With DFT (PBEsol), we obtain for the band of the bend of OH bonded to Hf and Si (one mode per cell) at the reacting site before the step O-HfCl3* + glycol → O-HfCl2(OCH2CH2OH)* + HCl (earlier: HfCl4 binds at O-H and loses Cl as HCl) on Q³ α-cristobalite SiO2(101) surface (4.9 SiOH nm⁻²) (1.6 nm² surface cell) (remark: such values missed their lab check in r2SCAN+rVV10) a harmonic vibrational frequency of 1152 cm-1. With rev-vdW-DF2, we obtain for the band of the skeletal bend at N bonded to two C and two Ru (mixed with the antisymmetric Ru-N stretch of N bonded to two C and two Ru; skeletal bend at Ru bonded to N and 9 Ru; the lower in wavenumber of 2 such; one mode per cell) at the reacting site before the step SiMe3* → SiMe2* + Me* (earlier: SiMe3(NMe2) dissociates at its bond to NMe2) on bare Ru(0001) (1.0 nm² cell) (remark: such values missed their lab check in r2SCAN+rVV10) a harmonic vibrational frequency of 399 cm-1. With r2SCAN+rVV10, we obtain for the band of the Si-H stretch of SiH bonded to three Si (3 modes per cell) beside the reacting site before the step SiHCl3(g) → SiHCl2* + Cl* (at two bonded surface atoms (bare Si and bare Si)) on H/Si(110) (H-capped everywhere but the reacting site) (1.3 nm² surface cell) a mean harmonic wavenumber weighted by IR intensity of 2149 cm-1, a fundamental frequency in the Morse oscillator model of 2070 cm-1 and a harmonic band position after H → D exchange of 1546 cm-1. With r2SCAN+rVV10, we obtain for the band of the Mo-Cl stretch of Cl bonded to Mo (mixed with the Hf-O stretch of O bonded to Hf and Mo; Hf-O stretch of OH bonded to two Hf; 2 modes per cell) at the reacting site after the step O-H* + MoO2Cl2 → O-MoO2Cl* + HCl on hydroxylated monoclinic HfO2(-111) with terminal and bridging OH densities of 2.3 and 2.3 nm⁻² respectively (1.3 nm² surface cell) (remark: such values missed their lab check in r2SCAN+rVV10; the product may have lower forms; less sure, as it couples to atoms that were held) a mean harmonic wavenumber weighted by IR intensity of 418 cm-1 and a harmonic band position after H → D exchange of 415 cm-1. With rev-vdW-DF2, we obtain for the band of the bend of OH bonded to Ga and In (mixed with the bend of OH bonded to two Zn; the lower in wavenumber of 2 such; one mode per cell) at the reacting site before the step O-H* + HfCl4 → O-HfCl3* + HCl on amorphous InGaZnO4 with 6.9 OH per nm² (1.2 nm² cell) (remark: such values missed their lab check in r2SCAN+rVV10; one small patch, and a learned potential made the glass) a harmonic vibrational frequency of 797 cm-1. Calculations on the band of the O-H stretch of hydrogen-bonded OH bonded to two Al (one mode per cell) at the reacting site after the step O-H* + O-Hf(OH)3* → (O)2Hf(OH)2* + H2O (earlier: HfCl4 binds at O-H and loses Cl as HCl, then H2O replaces the grafted group's Cl with OH, releasing HCl (three times)) on hydroxylated α-Al2O3(0001) (15.3 bridging OH/nm²) (1.4 nm² surface cell) with DFT (PBEsol) (remark: such values missed their lab check in r2SCAN+rVV10; the product may have lower forms) yield a harmonic vibrational frequency of 3313 cm-1. With rev-vdW-DF2, we obtain for the band of the bend of CH bonded to two C and two Mo (mixed with the C-C stretch of CH bonded to two C and Mo; skeletal bend at CH bonded to two C and two Mo; the 2nd highest in wavenumber of 3 such; one mode per cell) at the reacting site after the step aniline → NHPh* + H* (aniline dissociates at a bond to H) on clean Mo(110) (1.1 nm² surface cell) (remark: such values missed their lab check in r2SCAN+rVV10; the product may have lower forms) a harmonic vibrational frequency of 861 cm-1. With r2SCAN+rVV10, we obtain for the band of the umbrella of CH3 bonded to N (one mode per cell) at the reacting site after the step Ge-H* + Hf(NEtMe)4 → Ge-NEtMe* + HfH(NEtMe)3 on H-passivated Ge(100)-2×1 surface made up of H–Ge–Ge–H dimers (1.3 nm² surface cell) (remark: the product may have lower forms) a harmonic vibrational frequency of 1432 cm-1.